DFT results

## In4GaAl3N8 (Cm), neutral Al vacancy (site 2 of 3), 32-atom cell
r²SCAN+rVV10 results
remark: doubtful: the cell, or its vacuum, may be too small for this result
net μ$_{spin}$ per cell: 1 μ_B
largest local spin magnetic moment μ$_{spin}$: 0.699 μ_B

## Rb$_{2}$CoS$_{2}$ (Ibam), $\mathrm{Cs_{Rb}}$, 1 out of 12
r²SCAN+rVV10 results
remark: not the ground state
net μ$_{spin}$ per cell: 18 μ_B
largest local spin magnetic moment μ$_{spin}$: 2.427 μ_B

## ordered Sc$_{0.375}$In$_{0.25}$Al$_{0.375}$N (P3m1), neutral $\mathrm{V_{In}}$ (site 1 of 2), 48 atoms/cell
DFT-PBEsol results
remark: doubtful: the moment doesn't fit the electron count, so bands are partly filled on this k-mesh
net μ$_{spin}$ per cell: 2.816 μ_B
largest local spin magnetic moment μ$_{spin}$: 0.635 μ_B

## Y$_{2}$Se$_{2}$Te (Immm), $\mathrm{Sb_{Te}}$, 1 out of 7
vdW-DF-C09 results
net μ$_{spin}$ per cell: 1 μ_B
largest local spin magnetic moment μ$_{spin}$: 0.654 μ_B

## Ac$_{2}$FeN$_{3}$ (Immm), $\mathrm{O_{N}}$ (next to 2 Fe), 1 out of 18
MS-B86bl results
remark: doubtful
net μ$_{spin}$ per cell: 0.002 μ_B
largest local spin magnetic moment μ$_{spin}$: 2.438 μ_B

## Nb$_{4}$Co$_{5}$Sb$_{5}$ (I-4), neutral $\mathrm{Co_{Sb}}$ (9-fold site), 28 atoms/cell
rev-vdW-DF2 results
net μ$_{spin}$ per cell: 2 μ_B
largest local spin magnetic moment μ$_{spin}$: 1.562 μ_B

## lanthanum stannate pyrochlore, $\mathrm{Sc_{Sn}}$, 1 out of 8
DFT-r2SCAN results
net μ$_{spin}$ per cell: 1 μ_B
largest local spin magnetic moment μ$_{spin}$: 0.089 μ_B

## K$_{3}$NbSe$_{2}$Te$_{2}$ (Fmm2), $\mathrm{As_{Te}}$, 1 out of 8
r²SCAN+D3(BJ)-ATM results
net μ$_{spin}$ per cell: 1 μ_B
largest local spin magnetic moment μ$_{spin}$: 0.381 μ_B

## PtPdS$_{4}$ (C2/m), $\mathrm{Cl_{S}}$ (next to 2 Pd and 1 Pt), 1 out of 24
rVV10 results
net μ$_{spin}$ per cell: 0.992 μ_B
largest local spin magnetic moment μ$_{spin}$: 0.154 μ_B

## U$_{2}$O$_{2}$Te (I4/mmm), neutral $\mathrm{V_{U}}$, 25 atoms/cell
DFT-PBEsol results
net μ$_{spin}$ per cell: 23.95 μ_B
largest local spin magnetic moment μ$_{spin}$: 1.986 μ_B

## CaGa$_{4}$O$_{7}$ (C2/c), $\mathrm{Hg_{Ga}}$ (site 2 of 2), 1 out of 8
SOGGA11 results
net μ$_{spin}$ per cell: 1 μ_B
largest local spin magnetic moment μ$_{spin}$: 0.374 μ_B

## zirconium(IV) fluoride, neutral $\mathrm{V_{F}}$ in a sheet, 40 atoms/cell
DFT-r2SCAN results
net μ$_{spin}$ per cell: 1 μ_B
largest local spin magnetic moment μ$_{spin}$: 0.163 μ_B

## InGa3S4 (R3m), neutral In-on-S antisite (site 2 of 4), 32-atom cell
rVV10 results
remark: doubtful: the moment doesn't fit the electron count, so bands are partly filled on this k-mesh
net μ$_{spin}$ per cell: 0.555 μ_B
largest local spin magnetic moment μ$_{spin}$: 0.053 μ_B

## K2NiF4-type Ba$_{2}$ZrO$_{4}$, $\mathrm{Ag_{Zr}}$, 1 out of 5
WC results
net μ$_{spin}$ per cell: 1 μ_B
largest local spin magnetic moment μ$_{spin}$: 0.317 μ_B

## KMg4Sb3 (P4/mmm), neutral Sb vacancy (8-fold site), 32-atom cell
r²SCAN+D3(BJ) results
remark: doubtful: the moment doesn't fit the electron count, so bands are partly filled on this k-mesh
net μ$_{spin}$ per cell: 0.500 μ_B
largest local spin magnetic moment μ$_{spin}$: 0.020 μ_B

## B1 gallium mononitride, $\mathrm{Co_{Ga}}$, x_Co = 25%
DFT-r2SCAN results
remark: doubtful: the moment doesn't fit the electron count, so bands are partly filled on this k-mesh
net μ$_{spin}$ per cell: 0.877 μ_B
largest local spin magnetic moment μ$_{spin}$: 1.023 μ_B

## 4H-Ge (P63/mmc), W substituting for Ge (site 2 of 2), 1 in 32
mBEEF results
net μ$_{spin}$ per cell: 2 μ_B
largest local spin magnetic moment μ$_{spin}$: 1.432 μ_B

## In$_{2}$CrAlO$_{6}$ (R3), $\mathrm{Hg_{Al}}$, 1 out of 4
r²SCAN+rVV10 results
net μ$_{spin}$ per cell: 11 μ_B
largest local spin magnetic moment μ$_{spin}$: 2.573 μ_B

## Mn$_{5}$FeNi$_{4}$ (P4/m), neutral $\mathrm{Fe_{Mn}}$ (8-fold site), 30 atoms/cell
DFT-r2SCAN results
net μ$_{spin}$ per cell: 73.41 μ_B
largest local spin magnetic moment μ$_{spin}$: 3.789 μ_B

## SrZnC$_{2}$O$_{6}$ (R-3), $\mathrm{P_{O}}$, 1 out of 24
DFT-r2SCAN results
net μ$_{spin}$ per cell: 1 μ_B
largest local spin magnetic moment μ$_{spin}$: 0.254 μ_B

## Hg$_{7}$STe$_{6}$ (I-4m2), neutral $\mathrm{Hg_{Te}}$ (site 3 of 3), 28 atoms/cell
DFT (LDA) results
remark: doubtful
net μ$_{spin}$ per cell: 0.000 μ_B

## RhGaSe$_{3}$, neutral $\mathrm{V_{Rh}}$ in a sheet, 20 atoms/cell
DFT (LDA) results
remark: doubtful: the cell, or its vacuum, may be too small for this result
net μ$_{spin}$ per cell: 0.095 μ_B
largest local spin magnetic moment μ$_{spin}$: 0.022 μ_B

## carborundum (P3m1), $\mathrm{W_{Si}}$ (site 1 of 5), 1 out of 20
PBEsol+SOC results
remark: doubtful: the moment doesn't fit the electron count, so bands are partly filled on this k-mesh
net μ$_{spin}$ per cell: 1.147 μ_B
largest local spin magnetic moment μ$_{spin}$: 0.793 μ_B
highest atom-resolved orbital moment m$_{L}$ in absolute value: 0.072 μ_B

## Cs$_{4}$FeO$_{3}$ (P-1), neutral $\mathrm{V_{Cs}}$ (site 4 of 4), 32 atoms/cell
DFT-PBEsol results
net μ$_{spin}$ per cell: 15 μ_B
largest local spin magnetic moment μ$_{spin}$: 3.022 μ_B